First-principles data

compound & case & functional & nearest-neighbor Cu-O distance (charge state +1) [Å] & magnitude of the Cu displacement from its lattice site for defect charge +1 [Å] & nearest-neighbor Cu-O distance (charge state 0) [Å] & magnitude of the Cu displacement from its lattice site for defect charge 0 [Å] & nearest-neighbor Cu-O distance (charge state -1) [Å] & magnitude of the Cu displacement from its lattice site for defect charge -1 [Å] \\
\hline
tetragonal perovskite lead titanate & Cu_{Pb} defect & HSE06 hybrid DFT & 1.81 & 1.37 & 1.92 & 1.26 & 2.12 & 0.87 \\